Computed values

Task: estimate the DFT-r2SCAN result for the InAl2BP4 (11-20) surface (#156) (9.4-Å-thick slab).
Answer: calculated direct gap Eg,dir 1.213 eV

Q: What does DFT-r2SCAN give for the InAlO3 (11-20) surface (#160) (9.8-Å-thick slab)?
A: The calculated direct gap Eg,dir is 1.832 eV.

Task: estimate the DFT (LDA) result for PbSn3O4 (#25) (remark: doubtful: the gap is so narrow that the bands may be crossed or inverted).
Answer: calculated direct gap Eg,dir 1.732 eV

Task: estimate the DFT (LDA) result for the wurtzite ZnO (10-10) surface (11.4-Å-thick slab).
Answer: calculated direct gap Eg,dir 0.903 eV
In the lab, bulk ZnO (hexagonal, P63mc) shows a band gap of 3.3 eV.

Q: What does optB86b-vdW give for a 2D sheet of YBi2SbS6 (#8) (layer count 1)?
A: The calculated direct gap Eg,dir is 1.605 eV.

Task: estimate the DFT-HSE06 result for the KSn2AsBr2 (11-20) surface (#187) (4.2-Å-thick slab).
Answer: calculated direct gap Eg,dir 1.992 eV

Q: What does HSEsol give for the Cd2HgS2Te (11-20) surface (#156) (8.6-Å-thick slab)?
A: The calculated direct gap Eg,dir is 1.933 eV.

Task: estimate the DFT-PBE result for the Si-I (111) surface (H-terminated 15.8 Å slab).
Answer: calculated direct gap Eg,dir 1.596 eV
Experimentally, bulk Si (diamond, Fd-3m) has a smallest direct gap of 3.45 eV (single crystal, onset of direct transitions).